DFT results

Task: estimate the ωB97M-V/SMD//B3LYP-D4 with no outer waters result for [Cu(SO₄)₂(H₂O)₄]2- in aqueous media (octahedral, doublet, ligand bound by 2 sulfuryl O; ligand, in any protonation state: sulfate).
Answer: Wiberg bond order from Cu to the ligand's sulfuryl O 0.22, lowest Wiberg bond order from Cu to water 0.06 and highest Wiberg bond order from Cu to water 0.17

Q: What does ωB97M-V/SMD//B3LYP-D4 with no outer waters give for [Cu(SO₄)(OH)(H₂O)₃]⁻(aq) (square pyramidal, doublet, ligand bound by 1 sulfuryl O; ligand, in any protonation state: sulfate)?
A: The Wiberg bond order from Cu to the ligand's sulfuryl O is 0.20, the Wiberg bond order from Cu to hydroxide is 0.35, the lowest Wiberg bond order from Cu to water is 0.06 and the highest Wiberg bond order from Cu to water is 0.16.